Calculated properties

## vacancy on an O site in a stack of m-HfO2(010) with TiN(001) electrodes on both sides, within the monoclinic HfO2 layer, d = 6.9 Å from the electrode's outermost plane, interface 2, 4 Hf neighbours, 9.4×10¹³ cm^-2
LAK results
remark: one site in one model
charge state adopted at the electrode's Fermi energy: 0.00 e
Bader electrons gained by the electrode from the defect: -0.01

## interstitial H in a TiN(001)/a-ZrO2/TiN(001) stack with an excess of 5.2 O per nm², at interface 1, 8.1 Å from the electrode's outer plane, in amorphous ZrO2, 8.6×10¹³ per cm²
LAK results
remark: one site in one model
charge state adopted at the electrode's Fermi energy: 1 e
Bader electrons gained by the electrode from the defect: 0.34
Bader charge on H: 0.57 e